SnPt<sub>2</sub>Y<sub>2</sub> in P4/mbm, #127 by r²SCAN => states at Fermi level with spin-orbit coupling 0.43 per eV per atom
Ba2U3S8 in C2/m by r²SCAN+rVV10 => states at Fermi level with spin-orbit coupling 0.34 per eV per atom
La<sub>2</sub>SbAs in R-3m, #166 by r²SCAN+rVV10 => states at Fermi level with spin-orbit coupling 0.08 per eV per atom
Zr<sub>2</sub>Hf<sub>3</sub> in Cmcm, #63 by r²SCAN => states at Fermi level with spin-orbit coupling 0.69 per eV per atom, cohesive energy with spin-orbit coupling 5.84 eV/atom
Pt<sub>2</sub>PdRhBa<sub>8</sub> in Cmmm, #65 by r²SCAN => states at Fermi level with spin-orbit coupling 0.44 per eV per atom
Pt<sub>2</sub>Rh in Immm, #71 by r²SCAN => states at Fermi level with spin-orbit coupling 1.27 per eV per atom, cohesive energy with spin-orbit coupling 5.21 eV/atom
ZnRhHfMg in F-43m, #216 by r²SCAN => states at Fermi level with spin-orbit coupling 0.54 per eV per atom, cohesive energy with spin-orbit coupling 4.10 eV/atom
Ga<sub>2</sub>Pt<sub>3</sub>PdY<sub>2</sub> in P3m1, #156 by r²SCAN => states at Fermi level with spin-orbit coupling 0.50 per eV per atom
Hf<sub>4</sub>N in Pm-3m, #221 by r²SCAN => states at Fermi level with spin-orbit coupling 0.87 per eV per atom, cohesive energy with spin-orbit coupling 6.54 eV/atom
Bi<sub>2</sub>Ga<sub>3</sub>Ba<sub>2</sub> in C2/m, #12 by r²SCAN+rVV10 => states at Fermi level with spin-orbit coupling 0.35 per eV per atom
Au<sub>4</sub>Rb<sub>10</sub>S in R-3m, #166 by r²SCAN => states at Fermi level with spin-orbit coupling 0.63 per eV per atom
Al<sub>3</sub>AuFe<sub>2</sub> in P4/mmm, #123 by r²SCAN => states at Fermi level with spin-orbit coupling 0.48 per eV per atom
Bi<sub>4</sub>AgTe<sub>7</sub> in P-3m1, #164 by r²SCAN+rVV10 => states at Fermi level with spin-orbit coupling 0.59 per eV per atom
SnV<sub>4</sub>Nb in F-43m, #216 by r²SCAN => states at Fermi level with spin-orbit coupling 1.43 per eV per atom
AlInAu<sub>3</sub>Ca in C2/c, #15 by r²SCAN => states at Fermi level with spin-orbit coupling 0.35 per eV per atom
Ba2Sn2Sb2P in C2/m by r²SCAN+rVV10 => states at Fermi level with spin-orbit coupling 0.28 per eV per atom
Sn<sub>3</sub>Ir<sub>4</sub>La<sub>2</sub>Sb in P-4m2, #115 by r²SCAN => states at Fermi level with spin-orbit coupling 0.40 per eV per atom
Ni<sub>4</sub>U<sub>3</sub>P<sub>4</sub> in Immm, #71 by r²SCAN => states at Fermi level with spin-orbit coupling 0.96 per eV per atom
Pr3Ag4Sn4 in Immm by r²SCAN => states at Fermi level with spin-orbit coupling 0.20 per eV per atom
EuFeOsP2 in I-4m2 by r²SCAN => states at Fermi level with spin-orbit coupling 0.54 per eV per atom
Pd<sub>2</sub>IrY<sub>3</sub> in Cmmm, #65 by r²SCAN => states at Fermi level with spin-orbit coupling 0.53 per eV per atom
LaSc4Te6 in Cmcm by r²SCAN+rVV10 => states at Fermi level with spin-orbit coupling 0.50 per eV per atom
Co<sub>5</sub>Ta<sub>3</sub> in Cmcm, #63 by r²SCAN => states at Fermi level with spin-orbit coupling 0.52 per eV per atom, cohesive energy with spin-orbit coupling 5.83 eV/atom
Ir<sub>4</sub>Sc<sub>7</sub>La<sub>3</sub> in C2/m, #12 by r²SCAN => states at Fermi level with spin-orbit coupling 0.93 per eV per atom, cohesive energy with spin-orbit coupling 5.28 eV/atom